| Compound | Symmetry | Case | Theory | Remark | Result |
|---|---|---|---|---|---|
| IrAg2Zn8 | Immm | (001) surface, 11.3 Å film | LDA | doubtful | average DOS within approximately ±0.2 eV of the Fermi level 0.328 states/eV per atom |
| rhombohedral Y4Zn3Al (10-10) surface | R-3m | 4.3 Å thick film | PBEsol | - | average DOS within approximately ±0.2 eV of the Fermi level 1.059 states/eV per atom |
| HfTiCu | P4/nmm | (001) surface, 10.6 Å film | HSE06 | - | average DOS within approximately ±0.2 eV of the Fermi level 0.916 states/eV per atom |
| tetragonal AuAgIn (1 1 0) surface | I4mm | 4.5 Å thick film | HISS | doubtful | average DOS within approximately ±0.2 eV of the Fermi level 0.411 states/eV per atom |
| hexagonal Sc3NiAl5 | P-62m | - | HSE06 | - | average DOS within approximately ±0.2 eV of the Fermi level 0.256 states/eV per atom |
| WMo | - | (100)-cut slab, ~8 Å thick, outermost Mo replaced by Nb | HSE06 | - | average DOS within approximately ±0.2 eV of the Fermi level 0.633 states/eV per atom |
| Ag4Zn | C2/m | (110) surface, 10.2 Å film | r²SCAN | - | average DOS within approximately ±0.2 eV of the Fermi level 0.308 states/eV per atom |
| tetragonal Y5PtTe4 (1 1 0) surface | I4/mmm | 11.9 Å thick film | PBEsol | - | average DOS within approximately ±0.2 eV of the Fermi level 0.629 states/eV per atom |
| trigonal palladium(II,IV) fluoride (10-10) surface | P321 | 15.6 Å thick film | r2SCAN+SOC | - | average DOS within approximately ±0.2 eV of the Fermi level 0.404 states/eV per atom |
| MoPd3 | R-3m | (10-10) surface, 7.9 Å film | PBEsol | - | average DOS within approximately ±0.2 eV of the Fermi level 1.048 states/eV per atom |
| trigonal In2AlPAs2 (10-10) surface | P-3m1 | 6.7 Å thick film | r2SCAN+SOC | - | average DOS within approximately ±0.2 eV of the Fermi level 0.173 states/eV per atom |
| hexagonal CaYRh4Sn2 (11-20) surface | P-6m2 | 11.1 Å thick film | r²SCAN | - | average DOS within approximately ±0.2 eV of the Fermi level 0.619 states/eV per atom |
| hexagonal Al2PAs | P-6m2 | - | MVS | - | average DOS within approximately ±0.2 eV of the Fermi level 0.171 states/eV per atom; mean Fermi speed 4.675 10⁵ m/s |
| Zr4GeSi | P4/mcc | (101) surface, 4.1 Å film | r2SCAN+SOC | - | average DOS within approximately ±0.2 eV of the Fermi level 0.962 states/eV per atom |
| tetragonal W4Rh5Zn (1 1 0) surface | P4/mmm | 7.8 Å thick film | HISS | doubtful | average DOS within approximately ±0.2 eV of the Fermi level 0.637 states/eV per atom |
| rhombohedral MgHf2C (11-20) surface | R3m | 6.5 Å thick film | BEEF-vdW | - | average DOS within approximately ±0.2 eV of the Fermi level 0.686 states/eV per atom |